First-principles data

rev-vdW-DF2 run on clean silicon (100) surface with p(2×2) dimer buckling, band of the C-H stretch of CH2 bonded to C and N (mixed with the symmetric C-H stretch of CH3 bonded to N; the lower in wavenumber of 2 such; 2 modes per cell) at the reacting site after the step Hf(NEtMe)4 → Hf(NEtMe)3* + NEtMe*, computational cell 1.2 nm² in area (remark: the product may have lower forms) finished: mean length of the stretching bonds = 1.115 Å